With HSE06, we obtain for TiRhGe(10-10) surface (#194) (11.2 Å thick) a calculated energy gap of 0.00 eV. Calculations on GeSbTe3 (#148) with rVV10 yield a calculated energy gap of 0.00 eV. With HSE06, we obtain for ordered Ba0.5Ca0.5F(10-10) surface (#166) (7.5 Å thick) a calculated energy gap of 0.00 eV. With r2SCAN, we obtain for double perovskite Ca2AlNbO6(0 1 0) surface (5.4 Å thick) a VBM depth below vacuum of 5.24 eV. With optPBE-vdW, we obtain for Cs2ThH2S4(1 1 0) surface (#2) (13.1 Å thick) a calculated min. direct gap of 2.602 eV. With HSEsol, we obtain for the (100) surface of Pt3Si (Pnma) (11.0 Å film) a calculated energy gap of 0.00 eV. With HSE06, we obtain for Mg5Rh6Bi (#65) a density of electronic states g(E) within roughly 0.4 eV on either side of the Fermi level of 0.284 states/eV per atom. With HSE06, we obtain for a neutral platinum-on-aluminum antisite (PtAl) (8-fold site) in RuPtNi2Al2 (#99) (24 atoms per supercell) a density of electronic states g(E) within roughly 0.4 eV on either side of the Fermi level of 0.540 states/eV per atom.